First-principles data

pristine TiN (100) facet, surface Ti atom (bonded to 5 N, and to Si of the adsorbate; 0.1 Å below the adsorbate-free surface's top heavy atom) beside reacted Si(nPr)Cl3 (split into C3H7Cl2Si (on Ti) and Cl (on Ti)), adsorbate coverage of 0.86 per nm² by RPBE ΔSCF on r2SCAN+rVV10 geometries (remark: its lab check passed, but had no case like this; its calibration, in a metal, may not carry over; other products may be lower) => EB(Ti 2p3/2) (EF = 0, calibrated to one experimental line) 454.71 eV
superlattice of alternating rutile TiO2 and SnO2 layers in the (100) orientation, period of 2 + 1 cation planes, relaxed to zero stress by HSE06 on r2SCAN+rVV10 geometries (remark: not checked against measurements; the rutile cell can't hold a distortion that may lower it) => total energy minus that of 0.667 rutile TiO2 and 0.333 rutile SnO2 combined 53.6 meV per formula unit